First-principles data

Crystal; Space group; Method; Result
Ir2Ti2Y; I4/mmm; DFT (r2SCAN); "N(EF) with SOC 0.94 per eV per atom; cohesion energy calculated with SO coupling 6.14 eV atom⁻¹"
Ca8MgPt2; C2/m; DFT (r2SCAN); "N(EF) with SOC 0.78 per eV per atom; cohesion energy calculated with SO coupling 3.04 eV atom⁻¹"
PuNi2Sr3O9; P-3m1; r²SCAN+U; N(EF) with SOC 0.17 per eV per atom
Hf2Pt9Sn; P4/mmm; DFT (r2SCAN); N(EF) with SOC 0.17 per eV per atom
Au7Ag2; P-31m; DFT (r2SCAN); N(EF) with SOC 0.27 per eV per atom
AlAu4Li; C2/m; DFT (r2SCAN); N(EF) with SOC 0.25 per eV per atom
AgPd8Sb2; Immm; DFT (r2SCAN); N(EF) with SOC 0.31 per eV per atom
SnPd6Nb; P4/mmm; DFT (r2SCAN); N(EF) with SOC 0.51 per eV per atom
Pt3La3Sb4; I-43d; r²SCAN+rVV10; N(EF) with SOC 0.73 per eV per atom
In8Sb; I4/mmm; DFT (r2SCAN); N(EF) with SOC 0.46 per eV per atom
IrAg2KBr8; P-1; r²SCAN+rVV10; N(EF) with SOC 0.51 per eV per atom
Al3Ir2Sr2; C2/m; DFT (r2SCAN); N(EF) with SOC 0.50 per eV per atom
Pt5IrRh4; P-1; DFT (r2SCAN); "N(EF) with SOC 1.44 per eV per atom; cohesion energy calculated with SO coupling 5.33 eV atom⁻¹"
La2PtCu; Pmc21; DFT (r2SCAN); "N(EF) with SOC 0.84 per eV per atom; cohesion energy calculated with SO coupling 4.90 eV atom⁻¹"
Am2FrF8; C2/m; DFT (r2SCAN); N(EF) with SOC 0.93 per eV per atom
Pt2Ni12Ge7; P-6; DFT (r2SCAN); N(EF) with SOC 0.36 per eV per atom